First-principles data

rock-salt lanthanum monoarsenide (Fm3̄m), ε_biax = -1.5% in the (110) plane by PBE+D4 => energy relative to the unstrained cell 5.889 meV/atom, mean in-plane stress, positive in tension -2.198 GPa
Pb4SeTe3 (R-3m), -1.5% uniaxial strain along [11-20] by rev-vdW-DF2 => energy relative to the unstrained cell 1.131 meV/atom, uniaxial stress, positive in tension -0.705 GPa
In₃NAs₂ (Imm2), ε_biax = +2% in the (001) plane by PET-OMAD-S+D3(BJ) (machine-learned potential) => energy relative to the unstrained cell 4.435 meV/atom, mean in-plane stress, positive in tension 1.528 GPa
ordered Hf₀.₅Zr₀.₅SnSe₄, two-dimensional structure, in-plane εxx = εyy = +3% by PET-OMAD-S (machine-learned potential) => energy relative to the unstrained cell 15.21 meV/atom, mean in-plane stress, positive in tension 1.836 N/m
ordered Mg₀.₅Zn₀.₅O (R3̄m), ε_biax = -1% in the (0001) plane by PBE+D3(BJ) => energy relative to the unstrained cell 2.549 meV/atom, mean in-plane stress, positive in tension -3.674 GPa
ordered CdS₀.₅Se₀.₅ (P3m1), +0.5% uniaxial deformation along [0001] by DFT-PBEsol => energy relative to the unstrained cell 0.108 meV/atom, uniaxial stress, positive in tension 0.326 GPa
delta-molybdenum mononitride (P6₃mc), +0.75% uniaxial deformation along [0001] by PET-MAD-S 1.6 (machine-learned potential) => energy relative to the unstrained cell 0.625 meV/atom, uniaxial stress, positive in tension 2.808 GPa
indium(II) sulfide, two-dimensional structure, +4.5% uniaxial strain along the shortest lattice vector, other dimensions fixed by DFT-PBEsol => energy relative to the unstrained cell 11.47 meV/atom, uniaxial stress, positive in tension 2.489 N/m
Na₂TiMoO₆ (R3), ε_biax = -1.5% in the (0001) plane by PET-OMAD-S (machine-learned potential) => energy relative to the unstrained cell 4.026 meV/atom, mean in-plane stress, positive in tension -3.941 GPa
carbon, two-dimensional structure, in-plane εxx = εyy = +1.5% by Tersoff (force field) => energy relative to the unstrained cell 13.76 meV/atom, mean in-plane stress, positive in tension 5.275 N/m
CoNi₃Si₈ (Pmmm), +1.2% uniaxial deformation along [001] by DFT-PBEsol => energy relative to the unstrained cell 1.156 meV/atom, uniaxial stress, positive in tension 2.322 GPa
CoPt₂NiSi₄ (Pm), ε_biax = -1% in the (010) plane by DFT-PBEsol => energy relative to the unstrained cell 1.529 meV/atom, mean in-plane stress, positive in tension -2.015 GPa
Zr₄Mo₅Fe₃ (C2/m), uniaxially strained by +2% along [010], zero transverse strain by PET-OMat-S (machine-learned potential) => energy relative to the unstrained cell 4.957 meV/atom, uniaxial stress, positive in tension 4.708 GPa
ordered Si₀.₅Ge₀.₅ (R3̄m), ε_biax = +1.5% in the (0001) plane by PW91 => energy relative to the unstrained cell 5.390 meV/atom, mean in-plane stress, positive in tension 2.568 GPa
ordered Zr₀.₅Ti₀.₅O₂ (Cmmm), -0.75% uniaxial deformation along [001] by DFT (LDA) => energy relative to the unstrained cell 0.723 meV/atom, uniaxial stress, positive in tension -2.798 GPa
GeSSe (P3m1), ε_biax = -1.6% in the (0001) plane by RPBE+D3 => energy relative to the unstrained cell 5.756 meV/atom, mean in-plane stress, positive in tension -2.497 GPa